Computed values

sodium barium vanadium oxide (NaBaV2O5) (P4/mmm) / r²SCAN / net spin moment: 0.00 Bohr magnetons per atom
cobalt germanide (Co7Ge) (Im-3m), double counting: fixed, bands: pbesol, kelvin: 600 / PBEsol+DMFT at 600 K with a fixed double counting / spectral weight on magnetic ions normalised to the total at the poorer edge of the DMFT energy gap, assigned 0 if there is no gap or a broad band sets it: 0.00 %
PtInGaSe5 (P-1), no spin / r2SCAN+rVV10 / volume per atom: 23.3 Å³ per atom
bismuth zirconium oxide (Bi2ZrO5) (P-1) / r2SCAN+rVV10 / crystal density: 8.86 g cm⁻³ / E_hull (compound itself excluded from the hull): 78 meV atom⁻¹ / crystal binding energy relative to isolated atoms: 5.35 eV/atom
intermetallic BaIrAl (P4/nmm) / r²SCAN / elastic shear modulus: 21 GPa / tensile modulus: 50 GPa
titanium chromium manganese carbide (Ti3Cr2Mn3C3) (P4/mmm) / PBEsol (remark: the magnetic order is undecided) / net spin moment: 0.14 Bohr magnetons per atom
potassium uranium oxide (KU2O6) (P4mm) / r2SCAN+U / net spin moment: 0.00 Bohr magnetons per atom
ReFe (P4/nmm) / r²SCAN / r2SCAN saturation magnetization μ_0M_s: 1.21 T / self-consistent r2SCAN anisotropy field: 13.7 T / upper bound on (BH)_max from self-consistent r2SCAN: 291 kJ/m³ / self-consistent r2SCAN magnetic hardness parameter: 2.38